B2 YZn (Pm-3m, cubic) / MS2 / ρ 5.74 g cm⁻³ / total DOS at the Fermi energy 1.15 per eV per atom
pyrochlore FeF3 / r²SCAN+U / ρ 2.69 g cm⁻³ / decomposition energy (negative if stable) 31 meV per atom; vs measured: FeF3 (hexagonal): density 3.52 g/cm³
MgCoAs2O7 (P1) / r²SCAN+U / ρ 4.37 g cm⁻³ / decomposition energy (negative if stable) 5 meV per atom
Sc3SnTe2 (Immm) / r²SCAN+rVV10 / ρ 5.57 g cm⁻³ / decomposition energy (negative if stable) 26 meV per atom / cohesive energy of the solid 4.68 eV per atom / total DOS at the Fermi energy 0.39 per eV per atom
orthorhombic Au3 La1 Si2 (Cmcm, orthorhombic) / r²SCAN+rVV10 / ρ 11.42 g cm⁻³ / decomposition energy (negative if stable) 0 meV per atom / cohesive energy of the solid 4.82 eV per atom / total DOS at the Fermi energy 0.33 per eV per atom
NbPdGe (Pnma) / r²SCAN / ρ 9.49 g cm⁻³ / decomposition energy (negative if stable) 14 meV per atom / cohesive energy of the solid 5.32 eV per atom / total DOS at the Fermi energy 0.56 per eV per atom
LaCrTeO6 (P-31c) / r²SCAN+U / ρ 5.70 g cm⁻³ / decomposition energy (negative if stable) -32 meV per atom
tetragonal Gd4 Li1 Pd2 Sb1 (I4/mcm, tetragonal) / r²SCAN / ρ 8.05 g cm⁻³ / decomposition energy (negative if stable) 32 meV per atom / cohesive energy of the solid 4.33 eV per atom / total DOS at the Fermi energy 0.60 per eV per atom
orthorhombic Ca2 Ga3 (Fdd2, orthorhombic) / BEEF-vdW / ρ 4.01 g cm⁻³ / decomposition energy (negative if stable) 32 meV per atom / total DOS at the Fermi energy 0.40 per eV per atom
rhombohedral ordered LaTe0.25S0.75 (R-3m, rhombohedral) / r²SCAN / ρ 5.87 g cm⁻³ / decomposition energy (negative if stable) 12 meV per atom / cohesive energy of the solid 5.63 eV per atom / total DOS at the Fermi energy 0.44 per eV per atom
orthorhombic As2 Ba2 S5 (Pca21, orthorhombic) / r²SCAN+rVV10 / ρ 4.08 g cm⁻³ / decomposition energy (negative if stable) -39 meV per atom / cohesive energy of the solid 4.19 eV per atom
3R-ZrCl2 (R3m, rhombohedral) / r²SCAN+rVV10 / ρ 4.19 g cm⁻³ / decomposition energy (negative if stable) -102 meV per atom / cohesive energy of the solid 4.88 eV per atom
RuMo7Se16 (P1), no spin / r²SCAN+rVV10 / ρ 6.82 g cm⁻³ / cohesive energy of the solid 4.49 eV per atom
monoclinic Ca2 F8 Hf1 (C2/m, monoclinic) / r²SCAN+rVV10 / ρ 4.48 g cm⁻³ / cohesive energy of the solid 5.83 eV per atom
Co4In13 (C2/m) / r²SCAN / ρ 8.06 g cm⁻³ / decomposition energy (negative if stable) 106 meV per atom / cohesive energy of the solid 2.85 eV per atom / total DOS at the Fermi energy 0.45 per eV per atom
orthorhombic Te3 Y5 (Pnma, orthorhombic) / r²SCAN / ρ 6.18 g cm⁻³ / decomposition energy (negative if stable) 73 meV per atom / cohesive energy of the solid 4.53 eV per atom / total DOS at the Fermi energy 0.68 per eV per atom